First-principles data

When CsKScBiTe4 [P2/m, No. 10] is calculated with DFT-LDA (remark: doubtful: it includes the strain energy of another functional's geometry), the energy of mixing from K2ScBiTe4 and Cs2ScBiTe4 in the P2/m structure is 1.575 meV/atom.